Computed values

Calculations on Bi<sub>2</sub>RuAlO<sub>6</sub> [R-3] with MACE-MPA-0 (machine-learned potential) yield a Voigt–Reuss–Hill shear modulus of 46.91 GPa, an E<sub>Hill</sub> of 123.7 GPa, a single-crystal elastic constant C11 of 202.8 GPa, a single-crystal elastic constant C12 of 125.5 GPa, a single-crystal elastic constant C13 of 58.76 GPa and a single-crystal elastic constant C33 of 157.9 GPa.

With PET-OMat-S (machine-learned potential), we obtain for Hg<sub>3</sub>Zn<sub>3</sub>SeS<sub>3</sub>Te<sub>2</sub> [Cm] a Voigt–Reuss–Hill shear modulus of 18.47 GPa, an E<sub>Hill</sub> of 48.97 GPa, a Γ-point frequency of the computational cell's topmost phonon branch of 279.9 cm^-1, an enthalpy of mixing ΔH<sub>mix</sub> from the Cm end members Hg<sub>3</sub>Zn<sub>3</sub>Se<sub>4</sub>Te<sub>2</sub> and Hg<sub>3</sub>Zn<sub>3</sub>S<sub>4</sub>Te<sub>2</sub> of 0.098 meV atom⁻¹, a Poisson's ratio (Hill) of 0.326 and a longitudinal sound speed in the polycrystalline material of 3.379 km s⁻¹.

Calculations on Nb<sub>8</sub>Al [Fmmm] with SevenNet-l3i5 (machine-learned potential) yield a Voigt–Reuss–Hill shear modulus of 18.79 GPa, an E<sub>Hill</sub> of 54.38 GPa, a Poisson's ratio (Hill) of 0.447, a longitudinal sound speed in the polycrystalline material of 5.011 km s⁻¹, a polycrystalline transverse sound velocity of 1.549 km s⁻¹ and an elastic-constant Debye temperature T<sub>D</sub> of 199.9 K.

Calculations on NiSc<sub>2</sub>SiO<sub>6</sub> [R-3] with PET-OMat-S (machine-learned potential) yield a Voigt–Reuss–Hill shear modulus of 71.77 GPa, an E<sub>Hill</sub> of 185.9 GPa, a single-crystal elastic constant C11 of 303.5 GPa, a single-crystal elastic constant C12 of 157.2 GPa, a single-crystal elastic constant C13 of 63.71 GPa and a single-crystal elastic constant C33 of 228.3 GPa.

Calculations on HfW<sub>3</sub> [P4/mmm] with PET-OMAD-S (machine-learned potential) yield a Voigt–Reuss–Hill shear modulus of 74.04 GPa, an E<sub>Hill</sub> of 200.6 GPa, a single-crystal elastic constant C11 of 330.4 GPa, a single-crystal elastic constant C12 of 181.8 GPa, a single-crystal elastic constant C13 of 180.9 GPa and a single-crystal elastic constant C33 of 325.8 GPa.

With MACE-MPA-0 (machine-learned potential), we obtain for LiTiNO [P-6m2] a Voigt–Reuss–Hill shear modulus of 49.30 GPa, an E<sub>Hill</sub> of 134.1 GPa, a single-crystal elastic constant C11 of 209.2 GPa, a single-crystal elastic constant C12 of 188.9 GPa, a single-crystal elastic constant C13 of 71.00 GPa and a single-crystal elastic constant C33 of 353.4 GPa.

With SevenNet-0+D3(BJ) (machine-learned potential), we obtain for Rb<sub>2</sub>AuCl [R-3m] (remark: doubtful: it relaxed to a cell whose proportions differ from the given one's by over 8%) a Voigt–Reuss–Hill shear modulus of 9.97 GPa, an E<sub>Hill</sub> of 25.23 GPa, a single-crystal elastic constant C11 of 25.45 GPa, a single-crystal elastic constant C12 of 8.76 GPa, a single-crystal elastic constant C13 of 16.49 GPa and a single-crystal elastic constant C33 of 34.65 GPa.

Calculations on CuSbTe [Pnma] with PBEsol yield a Voigt–Reuss–Hill shear modulus of 20.28 GPa, an E<sub>Hill</sub> of 53.93 GPa, a Poisson's ratio (Hill) of 0.330, a longitudinal sound speed in the polycrystalline material of 3.572 km s⁻¹, a polycrystalline transverse sound velocity of 1.801 km s⁻¹ and an elastic-constant Debye temperature T<sub>D</sub> of 198.7 K.